Co2 P2 Zr1 (P-3m1), external pressure of 3 GPa / DFT (PBEsol) / softest optical mode frequency at q = 0 (negative if unstable): 178.3 cm-1
ordered GaP0.2As0.8 (I-4) / PBE0 / theoretical direct gap Eg,dir: 2.224 eV [measured: GaP0.2As0.8 (alloy, F-43m): band gap 1.67 eV (polycrystal, 1e+17 carriers per cm³, 300 K, direct, electroreflectance)]
GeSi3 (I-42d), +3% uniaxial strain along [100] / r2SCAN meta-GGA / V/N: 21 Å³/atom
As1 F6 N1 S2 (C2/m), external pressure of 1.5 GPa / rVV10 / V/N: 15 Å³/atom
Al1 Hf1 Ir1 Mg1 (F-43m) / PET-OMAD-S (machine-learned potential) / longitudinal acoustic velocity (polycrystalline average): 4.443 km s⁻¹ / polycrystalline shear wave velocity: 2.159 km s⁻¹ / Debye temperature (elastic): 285.2 K
As1 Au1 O4 Pb1 (P-1) / r2SCAN+rVV10 / V/N: 16 Å³/atom
Au1 Nb1 Ta1 Ti1 (P4mm) / HSE06 hybrid DFT / DOS within ~0.2 eV of EF: 0.711 states/eV per atom / avg. Fermi velocity vF: 4.331 10⁵ m/s
ZnAlAsS (R3m) / WC / c13: 40.26 GPa / c33: 133.9 GPa / c44: 29.63 GPa / Poisson's ratio (Hill): 0.291 / longitudinal acoustic velocity (polycrystalline average): 5.500 km s⁻¹ / polycrystalline shear wave velocity: 2.988 km s⁻¹